First-principles data

Pt2Tl3 [P-3m1, No. 164]; r²SCAN+SOC; formation enthalpy -0.03 eV per atom
ScTi3Bi2P2 [P-3m1, No. 164], P3m1 atomic arrangement with 2% mixed pairs; AM05 (remark: doubtful: it includes the strain energy of another functional's geometry); formation enthalpy -0.88 eV per atom
Mg2Hg3SSe4 [R3m]; PBEsol; formation enthalpy -0.61 eV per atom
Nb5MoSi2 [P-4m2, No. 115]; LDA (remark: doubtful: it includes the strain energy of another functional's geometry); formation enthalpy -0.43 eV per atom
KAcCl4 [Imma, No. 74]; HSE06; formation enthalpy -2.48 eV per atom
TiZnAu [I4mm]; PBEsol; formation enthalpy -0.31 eV per atom
In3AlN2As2 [Pmm2, No. 25]; PBEsol; formation enthalpy -0.07 eV per atom
In7P6Sb [R3m, No. 160]; HSE06 (remark: doubtful: it includes the strain energy of another functional's geometry); formation enthalpy -0.28 eV per atom
CoPdZrSi2 [F222, No. 22]; OFR2 (remark: doubtful: it includes the strain energy of another functional's geometry); formation enthalpy -0.75 eV per atom
CuAsSe4 [C2/m]; MS-B86bl (remark: doubtful: it includes the strain energy of another functional's geometry); formation enthalpy 0.13 eV per atom
RbKSc2As2O [I4mm, No. 107]; r2SCAN; formation enthalpy -1.72 eV per atom
Sn2HfPbO6 [R3, No. 146]; HSE06 (remark: doubtful: it includes the strain energy of another functional's geometry); formation enthalpy -1.78 eV per atom
Fe3Ni2 [P4/mmm, No. 123]; MACE-MPA-0 (machine-learned potential); formation enthalpy -0.02 eV per atom
calcium-ferrite-type CaGa2O4; SevenNet-0 (machine-learned potential); formation enthalpy -2.23 eV per atom
PbIn2SnO6 [R-3]; r²SCAN+rVV10 (remark: doubtful: it includes the strain energy of another functional's geometry); formation enthalpy -1.72 eV per atom
Sc2ZrAs3 [I4/mmm, No. 139]; PBEsol; formation enthalpy -1.35 eV per atom
Ag5Cu [P4/mmm, No. 123]; HSE06 (remark: doubtful: it includes the strain energy of another functional's geometry); formation enthalpy 0.05 eV per atom
Sn3Se2Te [Cmc21, No. 36]; r²SCAN+rVV10; formation enthalpy -0.27 eV per atom
ScTi2NbO7 [Cmcm, No. 63]; r2SCAN; formation enthalpy -3.11 eV per atom
Zn3SiS2F6 [P-3m1, No. 164]; LDA (remark: doubtful: it includes the strain energy of another functional's geometry); formation enthalpy -2.02 eV per atom
AgScPt2Ga2 [P-3m1, No. 164]; SCAN (remark: doubtful: it includes the strain energy of another functional's geometry); formation enthalpy -0.86 eV per atom
Ta2MoTe3S3 [Cm]; r²SCAN+D3(BJ); formation enthalpy -0.75 eV per atom
MoNi7 [Fm-3m, No. 225]; TM (remark: doubtful); formation enthalpy 0.05 eV per atom
Lu2NO [R-3m, No. 166]; BEEF-vdW (remark: doubtful: it includes the strain energy of another functional's geometry); formation enthalpy -2.29 eV per atom
WS3 [P21/c]; r2SCAN (remark: doubtful: it includes the strain energy of another functional's geometry); formation enthalpy -0.40 eV per atom
TaNbRu2Ir4 [Pmm2, No. 25]; PBEsol; formation enthalpy -0.52 eV per atom
AgAu2Sb [Pmmm, No. 47]; r2SCAN; formation enthalpy 0.06 eV per atom
CoPtGeSi [Pmc21, No. 26]; LAK (remark: doubtful: it includes the strain energy of another functional's geometry); formation enthalpy -0.29 eV per atom
VAu [P4/mmm]; RPA@PBEsol (remark: doubtful: it includes the strain energy of another functional's geometry); formation enthalpy 0.00 eV per atom
Ag2CrSe2F [Pmmn, No. 59], ferromagnetic; r2SCAN; formation enthalpy -0.77 eV per atom
Ag12In3Au [Im-3m, No. 229]; PET-OMAD-S (machine-learned potential); formation enthalpy -0.05 eV per atom
CsNa2SbSe4 [I-42m]; MACE-MPA-0 (machine-learned potential); formation enthalpy -0.81 eV per atom